Simulation summary

r2SCAN+rVV10 run on layered hexagonal (held flat) AlN with Lu on 33.3% of the cation sites, clamped to the wurtzite phase's (0001) plane at +2% biaxial strain, one quasi-random Al32Lu16N48 cell finished: Al effective coordination number = 3.7, average bond length of Al = 1.905 Å, Lu effective coordination number = 4.5, average bond length of Lu = 2.159 Å, N effective coordination number = 3.6, average bond length of N = 1.961 Å
r2SCAN+rVV10 run on layered hexagonal (held flat) Al0.75Sc0.25N with Ge on 12.5% of the cation sites and compensating vacancies on 4.17% of the cation sites, stress-free, one quasi-random Al28Sc12Ge6N48 cell finished: Al effective coordination number = 4.3, average bond length of Al = 1.951 Å, Ge effective coordination number = 4.1, average bond length of Ge = 1.912 Å, Sc effective coordination number = 4.7, average bond length of Sc = 2.103 Å
r2SCAN+rVV10 run on tetragonal (P42/nmc) ZrO2:Al with Al at a cation-site fraction of 6.25% and compensating V_O at an O-site fraction of 1.56%, clamped to the polar phase's (111) plane at +2% biaxial strain, in its own lowest orientation, one quasi-random Zr30Al2O63 cell (remark: the tetragonal cell is distorted, and is tetragonal only on average) finished: Al effective coordination number = 4.3, average bond length of Al = 1.850 Å, Zr effective coordination number = 6.3, average bond length of Zr = 2.137 Å, O effective coordination number = 3.1, average bond length of O = 2.111 Å
r2SCAN+rVV10 run on Al0.75Sc0.25N:P (wurtzite, 8.33% of anion sites substituted), stress-free, one quasi-random Al36Sc12P4N44 cell finished: Al effective coordination number = 3.8, average bond length of Al = 1.909 Å, Sc effective coordination number = 3.8, average bond length of Sc = 2.114 Å, N effective coordination number = 3.8, average bond length of N = 1.934 Å
r2SCAN+rVV10 run on Ca-Hf co-doped wurtzite AlN with 25% Ca and 25% Hf on the cation sites, stress-free, one quasi-random Al24Ca12Hf12N48 cell finished: Al effective coordination number = 3.9, average bond length of Al = 1.916 Å, Ca effective coordination number = 4.1, average bond length of Ca = 2.317 Å, Hf effective coordination number = 3.9, average bond length of Hf = 2.050 Å
r2SCAN+rVV10 run on hexagonal layered AlN with the atomic layers fixed flat, clamped to the wurtzite phase's (0001) plane at +2% biaxial strain finished: Al effective coordination number = 4.0, average bond length of Al = 1.873 Å, N effective coordination number = 4.0, average bond length of N = 1.873 Å
r2SCAN+rVV10 run on tetragonal (P42/nmc) HfO2:Al with Al at a cation-site fraction of 6.25% and compensating V_O at an O-site fraction of 1.56%, clamped to the polar phase's (111) plane at -1% biaxial strain, in its own lowest orientation, one quasi-random Hf30Al2O63 cell (remark: the tetragonal cell is distorted, and is tetragonal only on average) finished: Al effective coordination number = 4.0, average bond length of Al = 1.792 Å, Hf effective coordination number = 6.5, average bond length of Hf = 2.123 Å, O effective coordination number = 3.2, average bond length of O = 2.097 Å
r2SCAN+rVV10 run on In-Lu co-doped wurtzite AlN with 4.17% In and 4.17% Lu on the cation sites, stress-free, one quasi-random Al44In2Lu2N48 cell finished: Al effective coordination number = 4.0, average bond length of Al = 1.896 Å, In effective coordination number = 4.0, average bond length of In = 2.112 Å, Lu effective coordination number = 4.0, average bond length of Lu = 2.132 Å